{"formula": "HfO2:(Si,Ti) in the polar Pca2₁ phase, on 3.12% and 3.12% of cation sites respectively", "case": "fully relaxed (zero stress), one Hf30SiTiO64 SQS realization, single ferroelectric domain, Voigt axes 1 ∥ long lattice vector and 3 ∥ P counted from fluorite", "xc": "DFT-r2SCAN", "remark": "not checked against measurements", "d33 [pm/V]": -2.4, "d31 [pm/V]": -9.6, "d32 [pm/V]": -1.3, "d15 [pm/V]": -10.5, "d24 [pm/V]": 7.4, "piezoelectric strain coefficient d33,f of a laterally clamped film, along c [pm/V]": -4.61}